Simulation summary

We ran r2SCAN+rVV10 on LaRhBi₂ (I4/mmm, tetragonal) and found that its L* is 76, its a* is 2, its color parameter b* is 4 and its C* is 4.

When Pd₄Au₃Zn (I4/mmm, tetragonal) is calculated with DFT-r2SCAN, the absorptive part of the interband relative permittivity at 3 eV is 10 and the absorptive part of the interband relative permittivity at 5 eV is 5.1.

We ran DFT-r2SCAN on La₄Cu₂N (C2/m, monoclinic) and found that its B_0 is 52 GPa.

When LiSbS₂ (R3̄, rhombohedral) is calculated with DFT-r2SCAN, the second-order elastic constant C15 is -3.4 GPa.

We ran DFT-r2SCAN on enargite-type copper selenophosphate and found that its EFG V_zz (P) is 0.25 ×10²¹ V/m² and its EFG asymmetry (P) is 0.21.

We ran DFT-r2SCAN on ordered RhSb₀.₅As₀.₅ (Pmn2₁, orthorhombic) and found that its magnitude of the As quadrupole coupling constant is 67.5 MHz and its maximum arsenic nuclear quadrupole resonance (NQR) frequency is 35.6 MHz.

When PdAu₆In₂ (C2/m, monoclinic) is calculated with DFT-r2SCAN (remark: metallic, and in good metals electrons carry most of the heat), the ratio of bulk modulus to shear modulus is 6.11, the longitudinal sound velocity v_L is 3.24 km/s, the shear sound velocity is 1.19 km/s, the average sound velocity is 1.35 km/s, the Debye temperature (Θ_D) is 153 K and the lower limit of lattice thermal conductivity is 0.46 W/(m K).

We ran DFT-r2SCAN on V₂Ir₂GeSi (Pm, monoclinic) and found that its distance to the convex hull is 30 meV per atom, its cohesive energy (E_coh) is 6.01 eV/atom, its mass density is 10.23 g/cm3 and its ΔH_f (incl. SOC) is -0.646 eV/atom.

When CsNiPdF₅ (Imma, orthorhombic) is calculated with r2SCAN+U, the electron effective mass along the c axis is 1.7 mₑ and the m_e* along b is 2.7 mₑ.

We ran DFT-r2SCAN on the 193Ir Mössbauer spectrum of Y₂FeIr₄P₃ (P4̄m2, tetragonal) and found that its mean isomer shift δ with respect to metallic iridium is 0.08 mm/s.

When Rb₂UBrCl₆ (P1, triclinic) is calculated with r2SCAN+U, the magnetization M is 0.10 μB/atom.

We ran DFT-r2SCAN on MnZn₂Ge (P4/mmm, tetragonal) and found that its formation energy per atom is -0.04 eV/atom.

We ran DFT-r2SCAN on Zn₂InSn₂ (P4/mbm, tetragonal) and found that its EFG V_zz (Zn) is -2.77 ×10²¹ V/m², its EFG asymmetry (Zn) is 0.31, its magnitude of the Zn quadrupole coupling constant is 8.17 MHz, its maximum zinc nuclear quadrupole resonance (NQR) frequency is 2.41 MHz, its EFG V_zz (In) is 6.72 ×10²¹ V/m² and its EFG asymmetry (In) is 0.00.

We ran r2SCAN+rVV10 on NH₄CaBr₃ (Pnma, orthorhombic) and found that its minimum nitrogen–hydrogen bond distance d_min is 1.02 Å, its minimum hydrogen–bromine bond distance d_min is 2.43 Å and its minimum calcium–bromine bond distance d_min is 2.82 Å.

When Li₃PtIn₃O₈ (R3̄m, rhombohedral) is calculated with r2SCAN+SOC, the Δ_SO is 0.35 eV, the spin-splitting energy ΔE (VB) is 0.00 meV, the spin-splitting parameter α of the valence band is 0.00 eV Å, the conduction band spin-splitting energy is 0.00 meV and the spin-splitting parameter α of the conduction band is 0.00 eV Å.

We ran r2SCAN+rVV10 on La₈P₃S₅ (R3̄m, rhombohedral) and found that its ε_1 at 633 nm is 2.1 and its absorptive part ε_2 of the complex permittivity for 633 nm light is 1.1.

We ran DFT-r2SCAN on La₄AuIn₁₂ (Im3̄m, cubic) and found that its per-atom electron population of the occupied La(5d) states is 2.4, its occupied La 5d band center relative to the Fermi level is -2.20 eV, its per-atom electron population of the occupied La(4f) states is 0.1, its occupied La 4f band center relative to the Fermi level is -1.17 eV, its per-atom electron population of the occupied Au(5d) states is 9.6 and its occupied Au 5d band center relative to the Fermi level is -5.27 eV.

We ran DFT-r2SCAN on IrPdIn₂ (Fm3̄m, cubic) and found that its L* is 74, its a* is 1, its color parameter b* is 14 and its C* is 14.

When La₂Au₇Al₃ (P2/m, monoclinic) is calculated with DFT-r2SCAN, the cell volume per atom is 20.2 Å3/atom.

We ran DFT-r2SCAN on La₂Rh₂Zn (Immm, orthorhombic) and found that its per-atom electron population of the occupied La(5d) states is 2.2, its occupied La 5d band center relative to the Fermi level is -2.33 eV, its per-atom electron population of the occupied La(4f) states is 0.2, its occupied La 4f band center relative to the Fermi level is -1.93 eV, its per-atom electron population of the occupied Rh(4d) states is 8.4 and its occupied Rh 4d band center relative to the Fermi level is -2.36 eV.

We ran DFT-r2SCAN on La₂Pd₂O₇ (Fd3̄m, cubic) and found that its per-atom electron population of the occupied La(5d) states is 1.1, its La 5d-band center vs. VBM (occupied states) is -3.01 eV, its per-atom electron population of the occupied La(4f) states is 0.2, its La 4f-band center vs. VBM (occupied states) is -2.02 eV, its per-atom electron population of the occupied Pd(4d) states is 7.9 and its Pd 4d-band center vs. VBM (occupied states) is -3.51 eV.

When BaPdZrTe₃ (P2₁/m, monoclinic) is calculated with r2SCAN+rVV10, the average volume of barium atoms by Bader partitioning is 27.6 Å3, the average volume of palladium atoms by Bader partitioning is 21.4 Å3, the average volume of zirconium atoms by Bader partitioning is 15.0 Å3 and the average volume of tellurium atoms by Bader partitioning is 37.2 Å3.

We ran r2SCAN+rVV10 on C₂₂H₃₂N₂O₁₁ (P1, triclinic) and found that its modulus of rigidity is 5.7 GPa, its elastic modulus (E) is 15.1 GPa, its Poisson's coefficient ν is 0.32, its mass density is 1.44 g/cm3, its bulk modulus B is 13.3 GPa and its universal elastic anisotropy (A_U) is 1.3.

When LaGa5 (I4/mmm) is calculated with DFT-r2SCAN, the cell volume per atom is 20.4 Å3/atom.

We ran DFT-r2SCAN on CuNiS₂ (Pmn2₁, orthorhombic) and found that its magnitude of the Ni quadrupole coupling constant is 20.9 MHz and its maximum nickel nuclear quadrupole resonance (NQR) frequency is 10.5 MHz.

When Ca₅Cu (Pmma, orthorhombic) is calculated with DFT-r2SCAN, the magnetization M is 0.12 μB/atom.

We ran r2SCAN+rVV10 on Cs₃Cd₂InBr₈ (P3̄m1, trigonal) and found that its energy separation between the two highest valence bands is 1.53 eV.

We ran r2SCAN+SOC on Cs2Se3 (Cmc21) and found that its spin-splitting energy ΔE (VB) is 17 meV and its conduction band spin-splitting energy is 2 meV.

When Tl2CuZnF6 (I4/mmm) is calculated with DFT-r2SCAN, the m_e* is 25.00 mₑ.

We ran DFT-r2SCAN on TiTa₃V₈ (P3m1, trigonal) and found that its density of states at the Fermi level is 1.21 per eV per atom.

When Sr₂Rh₃PdGe₄ (P4̄m2, tetragonal) is calculated with DFT-r2SCAN, the ε_1 at 633 nm is -7.6 and the absorptive part ε_2 of the complex permittivity for 633 nm light is 8.4.

We ran DFT-r2SCAN on TiCd (P4/nmm) and found that its Ti 3d PDOS at E_F (states/eV/Ti atom) is 0.90 and its Cd 4d PDOS at E_F (states/eV/Cd atom) is 0.006.